Calculated properties

B3LYP-D4/C-PCM with 12 explicit outer waters predicts that aqueous-phase [WO2Cl(OH)2(H2O)]− (octahedral, singlet) has a mean bond length from W to Cl of 2.843 Å, a mean bond length from W to oxo of 1.754 Å, a mean bond length from W to hydroxide of 1.915 Å, a mean bond length from W to water of 2.269 Å, a number of hydrogen bonds donated to the outer waters of 4 and a number of hydrogen bonds accepted from the outer waters of 9.
B3LYP-D4/C-PCM with 12 explicit outer waters gives aqueous-phase [WCl6]− (octahedral, doublet) a mean bond length from W to Cl of 2.361 Å, a number of hydrogen bonds donated to the outer waters of 0.00 and a number of hydrogen bonds accepted from the outer waters of 2.